When MgSc2MoO6 (R3) is calculated with PBEsol+DMFT, the largest lasting moment of a d shell in the paramagnet is 1.740 μB and the largest instantaneous moment of a d shell is 2.112 μB.

When the (11-20) LaAg2Zn surface (R-3m) (11.4-Å-thick slab) is calculated with r2SCAN+D4, the density of states within about 0.2 eV of the Fermi level is 0.779 states/eV per atom.

We ran hybrid DFT (HSE06) on Hf substituting for Ti (site 2 of 4) in Ti4Cu3Al (P4mm) (1 in 16) and found that its substitution energy is 0.12 eV.

When AuIn8 (I4/mmm) is calculated with MS-B86bl, the density of states within about 0.2 eV of the Fermi level is 0.403 states/eV per atom.

When K2LaO6I (Fm-3m) is calculated with EV93, the calculated widest gap near the Fermi level is 2.838 eV and the calculated gap between filled and empty levels is 2.838 eV.

We ran DFT (r2SCAN) on the (11-20) surface of Mg4IrPtAl2 (P-6m2) (4.3 Å film) and found that its mean distance to the nearest neighbour is 2.578 Å, its distance between the film's outermost nuclei is 2.573 Å and its shortest distance between two atoms is 2.357 Å.

When a neutral V_Br center in Ba2CN2BrI (Cm) (28-site supercell) is calculated with DFT (r2SCAN), the net spin moment of the cell is 1 μB and the largest spin moment on one atom is 0.020 μB.

When a C_N center (site 2 of 4) in Ga2Al5N7 (Imm2) (doped with 2.86% carbon) is calculated with DFT (r2SCAN), the lattice constant a is 3.125 Å, the lattice constant b is 21.78 Å, the lattice constant c is 4.421 Å, the mean distance from the doped site to its 4 nearest neighbours is 1.970 Å and the change in volume per atom is 0.528 %.

We ran MVS on the (110) Mn2Ta2O7 surface (C2/m) (10.5-Å-thick slab) (remark: not the ground state) and found that its magnetic moment is 0.91 μB per atom.

When Cs2CuAuCl2Br4 (I4/mmm) is calculated with PET-MAD-S 1.6+D3(BJ) (machine-learned potential), the shear modulus (Hill average) is 10.35 GPa, the Young's modulus (Hill average) is 26.15 GPa, the elastic constant C11 is 35.94 GPa, the elastic constant C12 is 17.01 GPa, the elastic constant C13 is 7.16 GPa and the elastic constant C33 is 33.24 GPa.

We ran DFT (r2SCAN) on a Bi_Zr center (6-fold site) in Zr3AlC2 MAX phase (1-in-18 replacement) and found that its substitution energy is 7.52 eV.

When the (001) rutile hafnia surface (P4_2/mnm) (6.4-Å-thick slab) is calculated with DFT (r2SCAN), the electron affinity is 1.88 eV. Experimentally, HfO2 (phase not stated) has an electron affinity of 2.7 eV.